1. cubic NbIr2Al (space group Fm-3m, no. 225): PBEsol energy of formation -0.51 eV/atom
2. MgZn3Cl8 (space group C2): r2SCAN energy of formation -1.55 eV/atom
3. monoclinic BeZnTe2 (space group Cm, no. 8): PBEsol energy of formation -0.36 eV/atom
4. CaTa2O6 (space group C2/m): r2SCAN energy of formation -3.24 eV/atom
5. LiCdTeI (space group R3m): PBEsol+D3(BJ) energy of formation -0.83 eV/atom
6. orthorhombic ZnZrTa (space group Cmme, no. 67): PET-OMAD-S (machine-learned potential) energy of formation -0.03 eV/atom
7. TiRuW2N4 (space group Amm2): HSE06 energy of formation -0.48 eV/atom
8. monoclinic Ba2SiSe4 (space group P21/m, no. 11): r2SCAN+D3(BJ)-ATM energy of formation -1.72 eV/atom
9. MgCd7C4 (space group P-43m): MACE-MPA-0 (machine-learned potential) energy of formation 1.00 eV/atom
10. monoclinic CaBi2O4 (space group C2/m, no. 12): PBEsol energy of formation -1.77 eV/atom
11. LiGaTe2 (space group P-4m2): PBEsol energy of formation -0.55 eV/atom
12. monoclinic MgCdZnTe2Se (space group C2, no. 5): AM05 energy of formation -0.60 eV/atom
13. Mg3BeSe2Te2 (space group R3m): rSCAN (remark: doubtful: it includes the strain energy of another functional's geometry) energy of formation -1.07 eV/atom
14. tetragonal La4Zr4BiPb3 (space group I4mm, no. 107): PBEsol energy of formation -0.47 eV/atom
15. tetragonal Cr2Ga (space group I4/mmm, no. 139): PET-OMat-S (machine-learned potential) energy of formation -0.03 eV/atom
16. monoclinic ordered In0.5AlGa0.5O3 (space group Cm, no. 8): r2SCAN+rVV10 energy of formation -2.63 eV/atom
17. monoclinic Na2LaBiSe4 (space group P2/m, no. 10): HSE06 energy of formation -1.37 eV/atom
18. tetragonal Ca2SrHf2O7 (space group I4/mmm, no. 139): PBEsol energy of formation -3.26 eV/atom
19. tetragonal K2LiNbO4 (space group I-4, no. 82): LDA (remark: doubtful: it includes the strain energy of another functional's geometry) energy of formation -2.54 eV/atom
20. tetragonal AgMn2GaTe4 (space group I-42m, no. 121): HSE06 energy of formation -0.57 eV/atom
21. trigonal Pt3Ag2 (space group P-3m1, no. 164): LAK (remark: doubtful: it includes the strain energy of another functional's geometry) energy of formation -0.01 eV/atom
22. tetragonal BaSrSb (space group P4/nmm, no. 129): LDA (remark: doubtful: it includes the strain energy of another functional's geometry) energy of formation -0.84 eV/atom
23. hexagonal gold(I) cyanide (AuCN) (space group P6mm, no. 183): MS-PBEl (remark: doubtful: it includes the strain energy of another functional's geometry) energy of formation 0.44 eV/atom
24. trigonal Cd2Zn4S3Te3 (space group P3m1, no. 156): r2SCAN energy of formation -0.66 eV/atom